amorphous Si3N4 with 4.3 NH2 and 4.3 NH per nm², reaction C4H11O3Si* + H2O → Si(nBu)(OH)3 + OH* at a full inhibitor layer of butyltrihydroxysilane (bound by Si(nBu)(OH)3 + NH2* → SiC4H11O3* + NH3; 3.4 per nm²), 1.16 nm² cell by r²SCAN+rVV10 (remark: its edge-sharing tetrahedra may be unusually reactive; one patch of a glass that a learned potential made; the slab has a lower form) => bond distance of the new H-N bond in the final state 1.02 Å, bond distance of the new O-Si bond in the final state 1.63 Å